DFT results

HSE06 on r²SCAN geometries gives an O atom (bonded to 2 In and 2 Zn; 3.83 Å from the defect) at an O vacancy (charge +2; the missing O was bonded to 4 Zn; nearest metals Zn at 1.9 Å, Zn at 2.1 Å, Zn at 2.4 Å, Zn at 2.9 Å and Zn at 2.9 Å) in amorphous In-Zn-O with In:Zn = 1:3 (remark: such values missed their lab check; a learned potential made the glass) a ¹⁷O NMR quadrupolar coupling parameter C_Q of -3.61 MHz. LAK on r²SCAN geometries gives an O atom (bonded to 4 Zn; 3.62 Å from the defect) at an O vacancy holding two H (charge 0; as two H on metals; the missing O was bonded to 4 Zn; nearest metals Zn at 1.9 Å, Zn at 1.9 Å, Zn at 2.3 Å, Zn at 2.4 Å and Zn at 3.1 Å) in amorphous In-Zn-O with In:Zn = 1:5 (remark: such values missed their lab check; a learned potential made the glass; the sign means little, as η is near 1) a ¹⁷O NMR quadrupolar coupling parameter C_Q of -1.30 MHz. DFT (r2SCAN) gives an O atom (bonded to 4 In; 2.54 Å from the defect) at an O vacancy (charge +2; the missing O was bonded to 4 In; nearest metals In at 2.3 Å, In at 2.5 Å, In at 2.6 Å, In at 2.9 Å and In at 3.2 Å) in amorphous mixed oxide of indium, gallium and zinc in the atomic proportions 3:2:1 (remark: such values missed their lab check; a learned potential made the glass) a ¹⁷O NMR quadrupolar coupling parameter C_Q of -1.17 MHz and an EFG asymmetry parameter η of 0.41. DFT (r2SCAN) predicts that an O atom (bonded to 4 Zn; 3.90 Å from the defect) at interstitial H (charge -1; as H on metal; nearest metals In at 1.9 Å, Zn at 2.0 Å, In at 2.2 Å, In at 3.2 Å and In at 3.2 Å) in amorphous In-Zn-O with In:Zn = 1:2 (remark: such values missed their lab check; a learned potential made the glass; usually not the lowest form at this charge) has a ¹⁷O NMR quadrupolar coupling parameter C_Q of -3.94 MHz and an EFG asymmetry parameter η of 0.53.